Simulation summary

| Formula | Case | Theory | Remark | Transition-state destabilisation relative to the clean surface, both energies referenced to the gas (positive = less stable) [eV] |
|---|---|---|---|---|
| elementary step MoCl5* → MoCl4* + Cl* on Al-covered Mo(110) with 14.3 preadsorbed Al atoms per nm² | cell cross-section 1.12 nm^2 | optB88-vdW//rev-vdW-DF2 | the same calculation in rev-vdW-DF2 missed its lab check on clean surfaces' barriers; the clean surface's value is doubtful | 2.04 |
| dissociation of adsorbed H2 into 2 H adatoms on Ir(111) at a Cp coverage of 1.2 nm⁻² | cell cross-section 1.61 nm^2 | RPBE//rev-vdW-DF2 | the saddle is mainly another motion than the bond's breaking; the clean surface's cell may differ in width; the clean surface's value is doubtful | 0.05 |